Simulation summary

crystal & system & method & remark & largest interstitial hole radius at 15% strain, measured to the nearest atom centre [Å] & largest lateral slip between neighbouring atoms (at 15% strain) [Å] \\
\hline
interstitial P at the Σ7 (321)[-111] symmetric tilt grain boundary in bcc W & one P atom per 0.38 nm² of GB area, tension normal to the GB at 0 K, lateral lattice parameters fixed, 60-site bicrystal, minimum width 5.5 Å, GB spacing 13 Å, strain relative to the length of the clean bicrystal & DFT (r2SCAN) & not fully relaxed & 2.8 & 1.6 \\